BaCoSiO<sub>4</sub> in P6<sub>3</sub> by derived from the RPA on the spins' coupling (on r2SCAN+U's orbitals) (remark: too small to rank the orders) => E<sub>FM</sub> − E<sub>AFM</sub> for the lowest antiparallel configuration (RPA) 1.5 meV per magnetic atom
Li<sub>4</sub>Fe<sub>3</sub>GaO<sub>8</sub> in P-4m2 by derived from the RPA on the spins' coupling (on r2SCAN+U's orbitals) => E<sub>FM</sub> − E<sub>AFM</sub> for the lowest antiparallel configuration (RPA) 146 meV per magnetic atom
AgCoPO<sub>4</sub> in Pnma by derived from the RPA on the spins' coupling (on r2SCAN+U's orbitals) => E<sub>FM</sub> − E<sub>AFM</sub> for the lowest antiparallel configuration (RPA) 5.7 meV per magnetic atom
Ca<sub>6</sub>Co<sub>3</sub>FeO<sub>12</sub> in C2 by derived from the RPA on the spins' coupling (on r2SCAN+U's orbitals) (remark: too small to rank the orders) => E<sub>FM</sub> − E<sub>AFM</sub> for the lowest antiparallel configuration (RPA) -1.1 meV per magnetic atom
CaMnF<sub>5</sub> in C2/c by derived from the RPA on the spins' coupling (on r2SCAN+U's orbitals) => E<sub>FM</sub> − E<sub>AFM</sub> for the lowest antiparallel configuration (RPA) 19 meV per magnetic atom
Cu<sub>2</sub>CoSiO<sub>5</sub> in C2/m by derived from the RPA on the spins' coupling (on r2SCAN+U's orbitals) (remark: too small to rank the orders) => E<sub>FM</sub> − E<sub>AFM</sub> for the lowest antiparallel configuration (RPA) 3.4 meV per magnetic atom
CaMoF<sub>6</sub> in R-3 by derived from the RPA on the spins' coupling (on r2SCAN+U's orbitals) (remark: too small to rank the orders) => E<sub>FM</sub> − E<sub>AFM</sub> for the lowest antiparallel configuration (RPA) 0.0 meV per magnetic atom
beta-Mn2V2O7 in C2/m by derived from the RPA on the spins' coupling (on r2SCAN+U's orbitals) (remark: too small to rank the orders) => E<sub>FM</sub> − E<sub>AFM</sub> for the lowest antiparallel configuration (RPA) 1 meV per magnetic atom